## URh5Zn2 [I4/mmm, #139]
r2SCAN results
mean Bader charge (U): 1.47 e
mean Bader charge (Rh): -0.46 e
mean Bader charge (Zn): 0.41 e

## LaNiP [P63/mmc, #194]
r2SCAN results
mean Bader charge (La): 1.55 e
mean Bader charge (Ni): -0.32 e
mean Bader charge (P): -1.24 e

## CaScZn17 [R3m, #160]
r2SCAN results
mean Bader charge (Ca): 1.35 e
mean Bader charge (Sc): 1.53 e
mean Bader charge (Zn): -0.17 e

## K2ScPaTe4 [P2/m, #10]
r2SCAN+rVV10 results
mean Bader charge (K): 0.78 e
mean Bader charge (Sc): 1.67 e
mean Bader charge (Pa): 1.78 e
mean Bader charge (Te): -1.25 e

## K2AgCu3F12 [Cm, #8]
r2SCAN results
mean Bader charge (K): 0.93 e
mean Bader charge (Ag): 1.29 e
mean Bader charge (Cu): 1.67 e
mean Bader charge (F): -0.68 e

## Y6CoS4 [Cmcm, #63]
r2SCAN results
mean Bader charge (Y): 1.54 e
mean Bader charge (Co): -2.57 e
mean Bader charge (S): -1.67 e

## Ti3MnRh2Al3 [P-62m, #189]
r2SCAN results
mean Bader charge (Ti): 1.19 e
mean Bader charge (Mn): -1.97 e
mean Bader charge (Rh): -2.37 e
mean Bader charge (Al): 1.04 e

## Ba3Au2Ge2 [Immm, #71]
r2SCAN results
mean Bader charge (Ba): 1.26 e
mean Bader charge (Au): -1.20 e
mean Bader charge (Ge): -0.69 e

## La3As5O12 [I-43m]
r2SCAN results
mean Bader charge (La): 2.22 e
mean Bader charge (As): 1.76 e
mean Bader charge (O): -1.29 e

## Zr3CBiN [P-3m1, #164]
r2SCAN results
mean Bader charge (Zr): 1.69 e
mean Bader charge (C): -2.13 e
mean Bader charge (Bi): -0.95 e
mean Bader charge (N): -1.98 e

## Cs2KGdI6 [Fm-3m, #225]
r2SCAN+rVV10 results
mean Bader charge (Cs): 0.89 e
mean Bader charge (K): 0.80 e
mean Bader charge (Gd): 1.88 e
mean Bader charge (I): -0.74 e

## Sr2MnCu3As4 [P-4m2, #115]
r2SCAN results
mean Bader charge (Sr): 1.42 e
mean Bader charge (Mn): 0.77 e
mean Bader charge (Cu): 0.05 e
mean Bader charge (As): -0.94 e

## TlReCl4 [P-1]
r2SCAN+rVV10 results
mean Bader charge (Tl): 0.76 e
mean Bader charge (Re): 1.38 e
mean Bader charge (Cl): -0.53 e

## ordered Mg1.5Zn0.5Ga [Ibam, #72]
r2SCAN results
mean Bader charge (Mg): 1.50 e
mean Bader charge (Zn): -0.41 e
mean Bader charge (Ga): -2.04 e

## C15 RbBi2
r2SCAN+rVV10 results
mean Bader charge (Rb): 0.72 e
mean Bader charge (Bi): -0.36 e

## vanadium(III) oxyfluoride [Pmn21, #31]
r2SCAN+U results
mean Bader charge (V): 2.00 e
mean Bader charge (O): -1.21 e
mean Bader charge (F): -0.79 e

## GdPaRh2 [P21/m, #11]
r2SCAN results
mean Bader charge (Gd): 1.44 e
mean Bader charge (Pa): 1.42 e
mean Bader charge (Rh): -1.43 e

## La5In2Sb [I4/mcm, #140]
r2SCAN results
mean Bader charge (La): 1.01 e
mean Bader charge (In): -1.62 e
mean Bader charge (Sb): -1.84 e

## YPtCu [Cmcm, #63]
r2SCAN results
mean Bader charge (Y): 1.74 e
mean Bader charge (Pt): -1.60 e
mean Bader charge (Cu): -0.14 e

## KLiCeO3 [P21/m, #11]
r2SCAN results
mean Bader charge (K): 0.85 e
mean Bader charge (Li): 0.87 e
mean Bader charge (Ce): 2.28 e
mean Bader charge (O): -1.33 e

## Rb3CdSn4 [Pmmn, #59]
r2SCAN results
mean Bader charge (Rb): 0.75 e
mean Bader charge (Cd): -0.18 e
mean Bader charge (Sn): -0.51 e

## Ce2Sc2Si2O [I4/mmm, #139]
r2SCAN results
mean Bader charge (Ce): 1.27 e
mean Bader charge (Sc): 1.57 e
mean Bader charge (Si): -2.10 e
mean Bader charge (O): -1.48 e

## Sr4CaTa3O12 [Im-3m, #229]
r2SCAN results
mean Bader charge (Sr): 1.65 e
mean Bader charge (Ca): 1.52 e
mean Bader charge (Ta): 2.86 e
mean Bader charge (O): -1.39 e

## alpha-PdCl2 [Pnnm]
r2SCAN+rVV10 results
mean Bader charge (Pd): 0.69 e
mean Bader charge (Cl): -0.35 e

## KWO(P2O7) [P21/c, #14]
r2SCAN+U results
mean Bader charge (K): 0.91 e
mean Bader charge (W): 2.92 e
mean Bader charge (P): 3.89 e
mean Bader charge (O): -1.45 e

## LaIrSiH [P4/nmm, #129]
r2SCAN results
mean Bader charge (La): 1.67 e
mean Bader charge (Ir): -1.53 e
mean Bader charge (Si): 0.56 e
mean Bader charge (H): -0.70 e

## Ta4CS5 [C2/m, #12]
r2SCAN results
mean Bader charge (Ta): 1.82 e
mean Bader charge (C): -2.13 e
mean Bader charge (S): -1.03 e

## bismuth(III) oxide [P1, #1]
r2SCAN results
mean Bader charge (Bi): 1.87 e
mean Bader charge (O): -1.25 e

## Ti2ZnAl [P4/mmm]
r2SCAN results
mean Bader charge (Ti): 0.91 e
mean Bader charge (Zn): -1.01 e
mean Bader charge (Al): -0.82 e

## C2H8CdCl3N [P21/c]
r2SCAN+rVV10 results
mean Bader charge (N): -1.10 e
mean Bader charge (H): 0.18 e
mean Bader charge (Cd): 1.20 e
mean Bader charge (C): 0.26 e
mean Bader charge (Cl): -0.68 e

## Ba3Ag2Zn4 [C2/m]
r2SCAN results
mean Bader charge (Ba): 1.19 e
mean Bader charge (Ag): -0.83 e
mean Bader charge (Zn): -0.48 e

## ErMn2O5 [Pbam, #55]
r2SCAN+U results
mean Bader charge (Er): 2.25 e
mean Bader charge (Mn): 1.91 e
mean Bader charge (O): -1.21 e